Calculated properties

When the CsCl-type ZnTi (110) surface (11.0 Å film) is calculated with PBE (remark: doubtful: it includes the strain energy of another functional's geometry), the E_surf is 1.87 J m-2.

When a (001) slab of niningerite (MgS) (13.1 Å film) is calculated with PBE, the E_surf is 0.40 J m-2.

When the full-Heusler SnRh2Mn (110) surface (4.4 Å film) is calculated with r2SCAN (remark: doubtful: it includes the strain energy of another functional's geometry), the E_surf is 1.57 J m-2.

When the Au (111) surface (9.5 Å film) is calculated with SevenNet-0 (machine-learned potential), the E_surf is 0.72 J m-2. In the lab, Au (Fm-3m) shows a mean surface energy of 1.4 J/m² (solid-vapor).

When the cubic Fe (001) surface (space group Fm-3m, #225) (13.6 Å film) is calculated with PBEsol (remark: doubtful), the E_surf is 3.81 J m-2. Experimentally, Fe (δ, Im-3m) has a mean surface energy of 2.08 J/m² (polycrystal).

When the (11-20) surface of SnSi2CGe2 (space group P3m1) (5.6 Å film) is calculated with PET-MAD-S 1.6 (machine-learned potential), the E_surf is 1.22 J m-2.

We ran RPBE on the monoclinic Cu4AgNi (010) surface (space group Cm, #8) (3.7 Å film) and found that its E_surf is 1.40 J m-2.

We ran PET-MAD-S 1.6 (machine-learned potential) on the (0001) surface of Li3Bi (space group P63/mmc) (4.3 Å film) and found that its E_surf is 0.40 J m-2.

We ran PBE on the (11-20) surface of NiSnSb2 (space group R3m) (8.4 Å film) and found that its E_surf is 0.14 J m-2.

When the (100) surface of α-cristobalite SiO2 (space group P41212) (5.1 Å film) is calculated with PET-OMAD-S (machine-learned potential), the E_surf is 0.67 J m-2. When SiO2 (phase not stated) is measured, the mean surface energy is 0.287 J/m² (surface free energy in vacuo).

When the CsCl-type AgSc (110) surface (4.9 Å film) is calculated with PW91, the E_surf is 1.24 J m-2.

We ran LDA on the trigonal ordered In0.25Ga0.5Al0.25Sb (11-20) surface (space group P3m1, #156) (8.8 Å film) (remark: doubtful: it includes the strain energy of another functional's geometry) and found that its E_surf is 0.52 J m-2.

We ran PBEsol on the hcp Ag (0001) surface (space group P6_3/mmc, #194) (14.4 Å film) (remark: doubtful: it includes the strain energy of another functional's geometry) and found that its E_surf is 0.99 J m-2. Experimentally, Ag (Fm-3m) has a mean surface energy of 1.1 J/m² (solid-vapour, at the melting point).

When the rhombohedral GeC (11-20) surface (space group R-3m, #166) (13.0 Å film) is calculated with PET-OMat-S (machine-learned potential), the E_surf is 1.50 J m-2.

When the L10 PdFe (110) surface (9.4 Å film) is calculated with r2SCAN (remark: doubtful: it includes the strain energy of another functional's geometry), the E_surf is 1.93 J m-2.

We ran WC on the MnP-type NiSi (100) surface (10.3 Å film) (remark: doubtful: it includes the strain energy of another functional's geometry) and found that its E_surf is 2.40 J m-2.